Crystal & Symmetry & Functional & Result \\
\hline
orthorhombic C8H7BrN4 & Pca21 & r2SCAN+rVV10 & nearest neighbours (C–H) 1.08 Å; nearest neighbours (N–N) 1.31 Å; nearest neighbours (C–N) 1.34 Å; nearest neighbours (C–C) 1.39 Å; nearest neighbours (C–Br) 1.90 Å \\
La2Au3SnGe4 & P-4m2 & DFT-r2SCAN & nearest neighbours (Au–Ge) 2.49 Å; nearest neighbours (Sn–Ge) 2.73 Å; nearest neighbours (La–Ge) 3.36 Å \\
HfNiRhZn & I-4m2 & DFT-r2SCAN & nearest neighbours (Hf–Ni) 2.68 Å; nearest neighbours (Hf–Rh) 2.68 Å; nearest neighbours (Ni–Zn) 2.68 Å \\
hexagonal lanthanum copper antimonide (LaCuSb) & P-6m2 & DFT-r2SCAN & nearest neighbours (Cu–Sb) 2.55 Å; nearest neighbours (La–Cu) 3.38 Å \\
trigonal Mg2In2Se4S & P-3m1 & r2SCAN+rVV10 & nearest neighbours (In–Se) 2.49 Å; nearest neighbours (Mg–Se) 2.66 Å; nearest neighbours (Mg–S) 2.73 Å \\
orthorhombic La-Cu-Zn-Al compound LaCuZnAl2 & Imm2 & DFT-r2SCAN & nearest neighbours (Cu–Al) 2.44 Å; nearest neighbours (Cu–Zn) 2.52 Å; nearest neighbours (La–Al) 3.24 Å \\
monoclinic potassium zinc iron fluoride (K3Zn2FeF9) & C2/m & r2SCAN+U & nearest neighbours (Zn–F) 2.01 Å; nearest neighbours (Fe–F) 2.05 Å; nearest neighbours (K–F) 2.85 Å \\
tetragonal Zr-Rh-Zn compound Zr4RhZn3 & P4/mmm & DFT-r2SCAN & nearest neighbours (Zr–Rh) 2.84 Å; nearest neighbours (Zr–Zn) 2.88 Å \\
tetragonal Nb-Fe-Ni compound NbFe3Ni12 & P4/mmm & DFT-r2SCAN & nearest neighbours (Fe–Ni) 2.46 Å; nearest neighbours (Ni–Ni) 2.49 Å; nearest neighbours (Nb–Ni) 2.51 Å \\
tetragonal cesium manganese chloride (Cs4Mn3Cl10) & I4/mmm & r2SCAN+U+rVV10 & nearest neighbours (Mn–Cl) 2.51 Å; nearest neighbours (Cs–Cl) 3.46 Å \\
tetragonal zirconium nickel antimonide (Zr5NiSb9) & P4/n & DFT-r2SCAN & nearest neighbours (Ni–Sb) 2.53 Å; nearest neighbours (Zr–Sb) 2.95 Å \\
cubic Tm-Mn compound Tm6Mn23 & Fm-3m & DFT-r2SCAN & nearest neighbours (Mn–Mn) 2.58 Å; nearest neighbours (Tm–Mn) 3.08 Å \\